DFT results

| compound | symmetry | case | functional | remark | result |
|---|---|---|---|---|---|
| CuO4TmZn2 | P-3m1 | - | r²SCAN | - | formation energy per atom -2.1 eV per atom |
| GaO3Sc | C2/m | (100) facet | r²SCAN | - | VBM depth below vacuum 6.7 eV |
| Ag8Al16Cu8GeS31 | Cm | - | r2SCANh | - | average volume per atom 20 A^3/atom |
| LuNi | Pnma | (211) facet, no spin | r²SCAN | - | surface energy 1.5 J/m² |
| yttrium oxyorthogermanate (Y2GeO5) | C2/c | - | derived from a search for surface states (r2SCAN) | may differ on a face or cut of like energy | surface-to-bulk band gap ratio (semilocal DFT) 91 % |
| Hf3TaN2 | Cmcm | neutral N vacancy | r²SCAN | - | net magnetic moment of the vacancy supercell relative to the pristine supercell 0.00 μB |
| Ir3O14Pb4Pt | C2/m | - | r²SCAN | - | incompressibility 155 GPa |
| RuAsTe | P21/c | - | HSE | - | calculated direct band gap 1.86 eV; calculated band gap with SOC 1.62 eV |
| Ba2O7Sb2 | Imma | - | r²SCAN | - | average volume per atom 15 A^3/atom |
| AgAl2In2Li3S10Zn2 | P1 | - | r2SCAN+rVV10 | - | average volume per atom 21 A^3/atom |
| In4Ni | Cmce | - | r2SCAN+rVV10 | - | magnetic moment per atom 0.0 μ_B/atom |
| Co3Sn7 | Im-3m | (100) facet, no spin | r²SCAN | - | surface energy 0.5 J/m² |